Cs2NaCeF6 [Fm-3m] was studied in hybrid DFT (HSE06), where its computed E_g (direct) equals 4.27 eV and its ρ_calc equals 4.47 g cm⁻³.